formula; space group; system; functional; result
intermetallic BaPt₂Al; Pmmn; -; r2SCAN meta-GGA; energy of formation -0.99 eV per atom
CaBi2Nb2O9; Cmc21; (100) surface; r2SCAN+rVV10; surface energy 1.01 J/m²
In₂AlAs₃ (indium aluminum arsenide); I4̄m2; -; r2SCAN+rVV10 with independent particles and HSE06's gap, where absorption reaches 1 per μm; photon energy at which absorption reaches 1 per μm 1.22 eV
AgCu₂NbSe₄ (silver copper niobium selenide); P4̄2m; -; HSE06 hybrid DFT; computed least direct gap 2.70 eV
Mg4CdSe5; I-4; -; r2SCAN+rVV10; net moment 0.00 μB per atom
La₂MgGeO₆; P2₁/c; (112̄) surface; r2SCAN meta-GGA; ionization potential 6.36 eV
Mg₂CdTeSe₂; Cmc2₁; -; B3LYP; static permittivity 8.3
Fe₃Co₄Ge (iron cobalt germanide); P4/mmm; -; r2SCAN meta-GGA; volume 11.6 Å³ per atom